Formula  System  Theory  Remark  Result
F at the (11-22)[1-100] symmetric tilt grain boundary in hcp Ru  one solute atom per 0.95 nm²  RPBE  only its sign in r2SCAN was checked against measurements  Rice-Wang ΔW_sep per solute, no solute migration to a better surface site after cleavage (< 0 embrittling) -3.89 eV
N at the coincidence interface of Ir(111) with N-terminated TiN(111)  one solute atom per 1.02 nm², matched at 16:13 surface cells, rotated by 13.9°, TiN strained by 0.8% and 0.8%  RPBE  the same calculation in r2SCAN missed its lab check; an idealized interface, with no sites tried inside the TiN  ΔW_sep per solute atom (Rice-Wang), solute on the Ir fracture surface, negative for embrittlement -2.34 eV
grain-boundary Zn in fcc Rh, S11 (113)[1-10] symmetric tilt boundary  one solute per 0.84 nm² of boundary area  DFT (PBEsol)  only its sign in r2SCAN was checked against measurements  Rice-Wang ΔW_sep per solute, no solute migration to a better surface site after cleavage (< 0 embrittling) -0.67 eV
sigma-5 (210)[001] symmetric tilt grain boundary in fcc Cu with C impurity  one solute per 0.86 nm² of boundary area  DFT (r2SCAN)  only its sign was checked against measurements  Rice-Wang strengthening energy per solute atom (positive = strengthening, negative = embrittling), solute in its most stable site on either fracture surface 0.11 eV; solute-induced change in work of separation, with the solute at its most stable site on either fracture surface 0.02 J/m²
interstitial N at the (103)[010] symmetric tilt grain boundary in C11b WSi2  one solute per 1.00 nm² of boundary area  RPBE  not checked against measurements  Rice-Wang strengthening energy per solute atom (positive = strengthening, negative = embrittling), solute in its most stable site on either fracture surface -2.83 eV
In at the Cu(111)/Ta-terminated rock-salt TaN(111) coincidence interface  1 solute per 0.72 nm², 13:9 surface unit cell match, twist angle 13.9°, TaN strain -2.3% and -2.3%  RPBE  the same calculation in r2SCAN missed its lab check; an idealized interface, with no sites tried inside the TaN; the partner has distorted; the conductor would break within itself first  ΔW_sep per solute atom (Rice-Wang), solute on the Cu fracture surface, negative for embrittlement -0.66 eV
C segregated to the coincidence interface between Cu(111) and Ru(0001)  one solute per 0.72 nm² of interface, lattice-matched at 13:12 surface cells with a 16.1° twist, mismatch strain of -2.7% and -2.7% taken up by Ru  DFT (r2SCAN)  this method missed its lab check; an idealized interface, with no sites tried inside the Ru; the conductor would break within itself first  ΔW_sep per solute atom (Rice-Wang), solute on the Cu fracture surface, negative for embrittlement 1.71 eV; change in work of separation per area for cleavage that leaves the solute on copper 0.38 J/m²
S_Si substitutional defect at the (011) twin boundary in C54-type TiSi2  one solute atom per 1.13 nm², Miller indices for the setting with short a, intermediate b and long c  DFT (r2SCAN)  not checked against measurements  Rice-Wang ΔW_sep per solute, no solute migration to a better surface site after cleavage (< 0 embrittling) -1.75 eV; ΔW_sep (solute at its as-cleaved surface site) -0.25 J/m²; energy to transfer the solute from a substitutional site in bulk TiSi2 to the free-surface site where cleavage leaves it -1.70 eV
Mn at the Ir(111)/α-quartz SiO2(0001) coincidence interface with O-terminated SiO2  1 solute per 0.83 nm², 13:4 surface unit cell match, twist angle 13.9°, SiO2 strain -0.4% and -0.4%  DFT (r2SCAN)  this method missed its lab check; an idealized interface, with no sites tried inside the SiO2; the partner has distorted; a lower, rearranged form isn't counted; the fracture surfaces are metastable; the bare oxygen-rich face may have a lower form  ΔW_sep per solute atom (Rice-Wang), solute on the Ir fracture surface, negative for embrittlement 1.17 eV; change in work of separation per area for cleavage that leaves the solute on iridium 0.23 J/m²
Ag at the coincidence-site interface joining Mo(001) to TiN(001)  1 solute per 0.79 nm², 8:9 surface unit cell match, twist angle 45°, TiN strain -0.7% and -0.7%  DFT (PBEsol)  the same calculation in r2SCAN missed its lab check; an idealized interface, with no sites tried inside the TiN  ΔW_sep per solute atom (Rice-Wang), solute on the Mo fracture surface, negative for embrittlement -0.17 eV
B substituting for Si at the coincidence interface of tetragonal WSi2(110) with N-terminated TiN(111)  one solute atom per 0.71 nm², matched at 4:9 surface cells, rotated by 0.2°, TiN strained by 1.2% and 0.4%  DFT (r2SCAN)  this method missed its lab check; an idealized interface, with no sites tried inside the TiN  ΔW_sep per solute atom (Rice-Wang), solute on the WSi2 fracture surface, negative for embrittlement 0.33 eV; segregation-induced change in W_sep per unit area (solute staying on the WSi2 fracture surface) 0.07 J/m²
interstitial O at the coincidence interface of Si-terminated NiSi2(111) with Ti-terminated TiN(111)  1 solute per 0.88 nm², 7:12 surface unit cell match, twist angle 10.9°, TiN strain -2.8% and -2.8%  DFT (r2SCAN)  this method missed its lab check; an idealized interface, with no sites tried inside the TiN; the conductor would break within itself first  ΔW_sep per solute atom (Rice-Wang), solute on the TiN fracture surface, negative for embrittlement -2.49 eV; segregation-induced change in W_sep per unit area (solute staying on the TiN fracture surface) -0.45 J/m²
interstitial N at the coincidence interface of C54 TiSi2(001) with bcc Ta(110)  one impurity atom per 1.18 nm², supercell of 6:15 surface unit cells, 10.7° in-plane rotation, 1.6% and 0.2% strain applied to tantalum, indexed with a < b < c  DFT (PBEsol)  the same calculation in r2SCAN missed its lab check; an idealized interface, with no sites tried inside the Ta; the conductor would break within itself first  ΔW_sep per solute atom (Rice-Wang), solute on the Ta fracture surface, negative for embrittlement -0.49 eV
Cu at the coincidence interface of Rh(111) with Ta-terminated WC-type TaN(0001)  one solute atom per 1.00 nm², matched at 16:13 surface cells, rotated by 13.9°, TaN strained by 1.5% and 1.5%  DFT (PBEsol)  the same calculation in r2SCAN missed its lab check; an idealized interface, with no sites tried inside the TaN; the conductor would break within itself first  ΔW_sep per solute atom (Rice-Wang), solute on the TaN fracture surface, negative for embrittlement -0.24 eV
Ru at the coincidence-site interface joining Cu(001) to TiN(001)  1 solute per 0.83 nm², 13:9 surface unit cell match, twist angle 33.7°, TiN strain 1.5% and 1.5%  DFT (r2SCAN)  this method missed its lab check; an idealized interface, with no sites tried inside the TiN  ΔW_sep per solute atom (Rice-Wang), solute on the Cu fracture surface, negative for embrittlement 1.36 eV; change in work of separation per area for cleavage that leaves the solute on copper 0.26 J/m²
Cu_Ni at the Σ3 (111)[1-10] STGB in CsCl-type NiAl  one solute per 0.57 nm² of boundary area  RPBE  not checked against measurements  Rice-Wang strengthening energy per solute atom (positive = strengthening, negative = embrittling), solute in its most stable site on either fracture surface -0.45 eV
Mn at the Mo(110)/bcc Ta(110) coincidence interface  one solute per 0.63 nm² of interface, lattice-matched at 9:8 surface cells with a 19.5° twist, mismatch strain of 1.1% and 1.1% taken up by Ta  DFT (r2SCAN)  this method missed its lab check; an idealized interface, with no sites tried inside the Ta; an atom of the conductor has entered the other material  ΔW_sep per solute atom (Rice-Wang), solute on the Ta fracture surface, negative for embrittlement -1.17 eV; change in work of separation per area for cleavage that leaves the solute on tantalum -0.30 J/m²
S substituting for Cu at the coincidence interface of Al-terminated θ-CuAl2(001) with Ti(0001)  one solute per 1.08 nm² of interface, lattice-matched at 3:15 surface cells with a 15° twist, mismatch strain of 0.1% and -3.6% taken up by Ti  DFT (PBEsol)  the same calculation in r2SCAN missed its lab check; an idealized interface, with no sites tried inside the Ti; the partner has distorted; the interface was relaxed in a higher electronic state; the conductor would break within itself first  ΔW_sep per solute atom (Rice-Wang), solute on the CuAl2 fracture surface, negative for embrittlement 0.23 eV
B segregated at the Σ5 (210)[001] symmetric tilt grain boundary in bcc W  one solute per 0.90 nm² of boundary area  DFT (r2SCAN)  only its sign was checked against measurements  Rice-Wang strengthening energy per solute atom (positive = strengthening, negative = embrittling), solute in its most stable site on either fracture surface 0.21 eV; solute-induced change in work of separation, with the solute at its most stable site on either fracture surface 0.04 J/m²
Mn at the coincidence interface of Cu(111) with Ta-terminated trigonal Ta2N(0001)  one solute atom per 0.72 nm², matched at 13:9 surface cells, rotated by 13.9°, Ta2N strained by -1.2% and -1.2%  DFT (r2SCAN)  this method missed its lab check; an idealized interface, with no sites tried inside the Ta2N; the conductor would break within itself first  ΔW_sep per solute atom (Rice-Wang), solute on the Cu fracture surface, negative for embrittlement -0.02 eV; change in work of separation per area for cleavage that leaves the solute on copper 0.00 J/m²
S segregated to the coincidence interface between Cu(111) and Ti(0001)  one solute per 0.66 nm² of interface, lattice-matched at 4:3 surface cells with a 30° twist, mismatch strain of -0.6% and -0.6% taken up by Ti  DFT (PBEsol)  the same calculation in r2SCAN missed its lab check; an idealized interface, with no sites tried inside the Ti; the conductor would break within itself first  ΔW_sep per solute atom (Rice-Wang), solute on the Ti fracture surface, negative for embrittlement -2.94 eV
interstitial H at the metastable form of the coincidence interface of tetragonal MoSi2(110) with O-terminated α-quartz SiO2(0001)  1 solute per 1.59 nm², 9:7 surface unit cell match, twist angle 19°, SiO2 strain 4.4% and 4%  RPBE  the same calculation in r2SCAN missed its lab check; an idealized interface, with no sites tried inside the SiO2; the partner has distorted; the clean interface may be only metastable; the fracture surfaces are metastable; the conductor would break within itself first; the bare oxygen-rich face may have a lower form  ΔW_sep per solute atom (Rice-Wang), solute on the MoSi2 fracture surface, negative for embrittlement -0.07 eV
Cl solute at the Rh(111)∥BLG coincidence-lattice interface  a single solute atom per 0.81 nm², 13:16 in-plane cell ratio, misoriented by 13.9°, graphene strained -1.6%/-1.6%  rev-vdW-DF2  the same calculation in r2SCAN missed its lab check; an idealized interface, with no sites tried inside the graphene  ΔW_sep per solute atom (Rice-Wang), solute on the Rh fracture surface, negative for embrittlement -1.95 eV
Mo_Al at the Σ3 (112)[1-10] STGB in CsCl-type RuAl  one solute per 0.87 nm² of boundary area  DFT (r2SCAN)  not checked against measurements; the host has moments that may be an artifact  Rice-Wang strengthening energy per solute atom (positive = strengthening, negative = embrittling), solute in its most stable site on either fracture surface 0.46 eV; solute-induced change in work of separation, with the solute at its most stable site on either fracture surface 0.08 J/m²; E(solute at its most stable site on either fracture surface) − E(solute substituted in bulk RuAl) 0.02 eV
B on a Si site at the Σ5 (210)[001] symmetric tilt grain boundary of CaF2-type NiSi2  one solute per 1.30 nm² of boundary area  DFT (PBEsol)  not checked against measurements; the fracture surfaces are metastable; the cut leaves faces that lie above the crystal's plain ones  Rice-Wang ΔW_sep per solute, no solute migration to a better surface site after cleavage (< 0 embrittling) 0.48 eV
Ti at the Σ7 (321)[-111] symmetric tilt grain boundary in fcc Ir  one solute atom per 0.83 nm²  DFT (r2SCAN)  only its sign was checked against measurements  Rice-Wang ΔW_sep per solute, no solute migration to a better surface site after cleavage (< 0 embrittling) 0.25 eV; ΔW_sep (solute at its as-cleaved surface site) 0.05 J/m²
Al solute at the Cu(111)∥BLG coincidence-lattice interface  a single solute atom per 0.66 nm², 12:13 in-plane cell ratio, misoriented by 16.1°, graphene strained -1.5%/-1.5%  RPBE+D4  the same calculation in r2SCAN missed its lab check; an idealized interface, with no sites tried inside the graphene  ΔW_sep per solute atom (Rice-Wang), solute on the Cu fracture surface, negative for embrittlement -0.13 eV
interstitial O at the (011) twin boundary in NiSi with the MnP structure  one solute per 0.66 nm² of boundary area  DFT (PBEsol)  not checked against measurements  Rice-Wang ΔW_sep per solute, no solute migration to a better surface site after cleavage (< 0 embrittling) -2.47 eV
copper substituting for aluminum at the Σ3 (112)[1-10] symmetric tilt grain boundary in L1_2 Al3Sc  one solute per 1.64 nm² of boundary area  DFT (r2SCAN)  not checked against measurements; the host has moments that may be an artifact; the cut leaves faces that lie above the crystal's plain ones  Rice-Wang ΔW_sep per solute, no solute migration to a better surface site after cleavage (< 0 embrittling) 0.40 eV; ΔW_sep (solute at its as-cleaved surface site) 0.04 J/m²; energy to transfer the solute from a substitutional site in bulk Al3Sc to the free-surface site where cleavage leaves it 0.37 eV
rhenium at the coincidence-lattice interface of copper (111) with the (0001) face of β-phase Si3N4  1 solute per 0.50 nm², 9:1 surface unit cell match, twist angle 0°, Si3N4 strain -0.3% and -0.3%  RPBE  the same calculation in r2SCAN missed its lab check; an idealized interface, with no sites tried inside the Si3N4; the conductor would break within itself first; the fracture surfaces are metastable; includes a transfer of charge that parted faces wouldn't have  ΔW_sep per solute atom (Rice-Wang), solute on the Si3N4 fracture surface, negative for embrittlement 1.06 eV
Ti_Mo substitutional defect at the (112) symmetric [1-10]-tilt grain boundary in C11b MoSi2  one solute per 0.82 nm² of boundary area  RPBE  not checked against measurements  Rice-Wang strengthening energy per solute atom (positive = strengthening, negative = embrittling), solute in its most stable site on either fracture surface 0.11 eV
S substituting for Al at the (211) twin boundary in θ-CuAl2  one solute per 0.74 nm² of boundary area  RPBE  not checked against measurements  Rice-Wang strengthening energy per solute atom (positive = strengthening, negative = embrittling), solute in its most stable site on either fracture surface -1.73 eV